Q: What does transition-state theory on r2SCAN+rVV10 give for the reaction O-H* + Ru(C6H6)(chd) → O-Ru(chd)(C6H6·H)* (Ru(C6H6)(chd) = (benzene)(1,3-cyclohexadiene)ruthenium) on amorphous SiO₂ surface with an OH density of 4.1 nm⁻² (1.45 nm² surface unit cell, gas-phase pressure of 10 Pa) (remark: this method missed its lab check on sticking probabilities; a lower path may exist; one patch of a glass that a learned potential made; the product can fall back, so it assumes a further step that takes 1 s; the slab has a lower form; with estimated vibrations)?
A: The log10(r_net / s⁻¹) per site at 150 °C, competing reactions neglected is -13.9, the log10(r_net / s⁻¹) per site at 250 °C, competing reactions neglected is -14.2, the log10(r_net / s⁻¹) per site at 350 °C, competing reactions neglected is -14.3 and the log10(r_net / s⁻¹) per site at 450 °C, competing reactions neglected is -14.5.